Computed values

the gas-phase dissociative electron attachment e⁻ + CuCl(vtms) → Cu(vtms) + Cl⁻, vtms: vinyltrimethylsilane | r²SCAN-D4//ωB97X-D3(BJ) (remark: not checked against measurements) | thermochemical threshold energy at 0 K: 1.72 eV
dissociative electron capture by gaseous GaH(NH3) to form atomic hydrogen and Ga(NH3)⁻ (a loose cluster of fragments) | B2GP-PLYP-D3(BJ)//ωB97X-D3(BJ) (remark: not checked against measurements) | thermochemical threshold energy at 0 K: 2.74 eV
the gas-phase dissociative ionization e⁻ + TaO(NH2) → Ta(NH2) + O⁺ + 2 e⁻ | ωB97M-V//ωB97X-D3(BJ) (remark: not checked against measurements; spin-contaminated) | thermochemical threshold energy at 0 K: 21.65 eV
gas-phase dissociative ionization e⁻ + GaMe(NH2)2 → Ga(NH2)2⁺ + CH3 + 2 e⁻ | B2GP-PLYP-D3(BJ)//ωB97X-D3(BJ) (remark: not checked against measurements) | thermochemical threshold energy at 0 K: 9.91 eV
gas-phase dissociative ionization e⁻ + SiMe3(OCH2CF3) → SiMe3⁺ + OCH2CF3 + 2 e⁻ | r²SCAN-D4//ωB97X-D3(BJ) (remark: not checked against measurements) | thermochemical threshold energy at 0 K: 11.12 eV
the gas-phase dissociative ionization e⁻ + WOF4(NHMe2) → WF4(NHMe2) + O⁺ + 2 e⁻ | r²SCAN-D4//ωB97X-D3(BJ) (remark: not checked against measurements) | thermochemical threshold energy at 0 K: 21.36 eV
gas-phase ion-pair formation e⁻ + InMe2(GeH3) → InMe2⁺ + GeH3⁻ + e⁻ | r²SCAN-D4//ωB97X-D3(BJ) (remark: not checked against measurements) | thermochemical threshold energy at 0 K: 6.79 eV
gas-phase dissociative electron attachment e⁻ + TaCl4(SMe) → TaCl4 + SMe⁻ | ωB97M-V//ωB97X-D3(BJ) (remark: not checked against measurements) | thermochemical threshold energy at 0 K: 0.80 eV
the gas-phase dissociative ionization e⁻ + MoOF2 → MoOF + F⁺ + 2 e⁻ | B2GP-PLYP-D3(BJ)//ωB97X-D3(BJ) (remark: not checked against measurements) | thermochemical threshold energy at 0 K: 22.91 eV
gas-phase dissociative electron attachment e⁻ + FeCpH(CO)2 → FeCp(CO)2⁻ + H | PBE0-D3(BJ)//ωB97X-D3(BJ) (remark: not checked against measurements; the double hybrid and the other functionals disagree) | thermochemical threshold energy at 0 K: 1.35 eV
the gas-phase dissociative electron attachment e⁻ + CrOCl3 → CrOCl2 + Cl⁻ | ωB97M-V//ωB97X-D3(BJ) (remark: not checked against measurements; unsure, as CCSD(T) disagrees) | thermochemical threshold energy at 0 K: -1.60 eV
electron-impact ion-pair formation from gas-phase SiO(OH) yielding SiO⁺ and OH⁻ | ωB97M-V//ωB97X-D3(BJ) (remark: not checked against measurements) | thermochemical threshold energy at 0 K: 12.27 eV
gas-phase DEA reaction FCO + e⁻ → CF + O⁻ | r²SCAN-D4//ωB97X-D3(BJ) (remark: not checked against measurements) | thermochemical threshold energy at 0 K: 5.63 eV
dissociative electron attachment to gas-phase AlH(NH2)2 forming NH2⁻ and AlH(NH2) | r²SCAN-D4//ωB97X-D3(BJ) (remark: not checked against measurements) | thermochemical threshold energy at 0 K: 3.80 eV
gas-phase dissociative electron attachment e⁻ + GeMeI3 → GeMeI2⁻ + I | CCSD(T)//ωB97X-D3(BJ) (remark: not checked against measurements) | thermochemical threshold energy at 0 K: -0.52 eV
the gas-phase dissociative ionization e⁻ + TaMeCl3 → TaCl3 + CH3⁺ + 2 e⁻ | CCSD(T)//ωB97X-D3(BJ) (remark: not checked against measurements; a ground state's spin is unsure) | thermochemical threshold energy at 0 K: 12.56 eV
the gas-phase dissociative ionization e⁻ + c-C4HF7 → C4HF6⁺ (SMILES F[C]1C(F)C(F)(F)C1(F)F) + F + 2 e⁻, parent molecule: heptafluorocyclobutane | r²SCAN-D4//ωB97X-D3(BJ) | thermochemical threshold energy at 0 K: 14.24 eV
gas-phase ion-pair formation e⁻ + AuMe(CO) → AuMe⁻ + CO⁺ + e⁻ | ωB97M-V//ωB97X-D3(BJ) (remark: not checked against measurements) | thermochemical threshold energy at 0 K: 15.07 eV
electron-impact ion-pair formation from gas-phase TaCl4(OAc) yielding TaCl4⁺ and OAc⁻ | B2GP-PLYP-D3(BJ)//ωB97X-D3(BJ) (remark: not checked against measurements) | thermochemical threshold energy at 0 K: 8.31 eV
gas-phase ion-pair formation e⁻ + SH(NEt2) → S(NEt2)⁺ + H⁻ + e⁻ | B2GP-PLYP-D3(BJ)//ωB97X-D3(BJ) (remark: not checked against measurements) | thermochemical threshold energy at 0 K: 9.69 eV
gas-phase dissociative ionization e⁻ + GaCl(NMe2)2 → Ga(NMe2)2 + Cl⁺ + 2 e⁻ | ωB97M-V//ωB97X-D3(BJ) (remark: not checked against measurements) | thermochemical threshold energy at 0 K: 17.56 eV
reaction SnFBr2(g) + e⁻ → SnBr2⁺(g) + F(g) + 2e⁻ | r²SCAN-D4//ωB97X-D3(BJ) (remark: not checked against measurements) | thermochemical threshold energy at 0 K: 12.52 eV
the gas-phase dissociative ionization e⁻ + MoCp2(NH2)2 → MoCp(NH2)2⁺ + Cp + 2 e⁻ | ωB97M-V//ωB97X-D3(BJ) (remark: not checked against measurements; a ground state's spin is unsure) | thermochemical threshold energy at 0 K: 8.31 eV
electron-impact ion-pair formation from gas-phase SiCl2(OH)2 yielding SiCl2(OH)⁺ and OH⁻ | B2GP-PLYP-D3(BJ)//ωB97X-D3(BJ) (remark: not checked against measurements) | thermochemical threshold energy at 0 K: 11.34 eV